Calculated properties

Within r²SCAN, sulfur segregated at the Cu(001)∥TiN(001) coincidence interface (most energetically favourable site, 1 impurity atom per 0.83 nm², cell matching 13:9, misorientation 33.7°, strain on TiN 1.5%/1.5%) (remark: an idealized interface, with no sites tried inside the TiN) is found to have a distance from the S solute to the nearest Cu atom of 2.28 Å, a distance from the S solute to the nearest Ti atom of 2.56 Å, a distance from the S solute to the nearest N atom of 3.14 Å, a QTAIM charge of the S solute of -0.88 e and a site volume of the S solute from Voronoi tessellation of 13.0 Å^3.

S at the coincidence-site-lattice (CSL) interface of Cu(111) and trigonal Ta2N(0001) with Ta termination (most energetically favourable site, 1 impurity atom per 0.72 nm², cell matching 13:9, misorientation 13.9°, strain on Ta2N -1.2%/-1.2%) was studied in r²SCAN (remark: an idealized interface, with no sites tried inside the Ta2N), where its distance from the S solute to the nearest Cu atom equals 2.27 Å, its distance from the S solute to the nearest Ta atom equals 2.41 Å, its QTAIM charge of the S solute equals -1.04 e and its site volume of the S solute from Voronoi tessellation equals 12.9 Å^3.

S at the Σ27(115)[1-10] STGB in fcc Cu (solute at its minimum-energy site, area per solute 1.00 nm²) was studied in r²SCAN, where its distance from the S solute to the nearest Cu atom equals 2.47 Å, its QTAIM charge of the S solute equals -0.75 e and its site volume of the S solute from Voronoi tessellation equals 11.8 Å^3.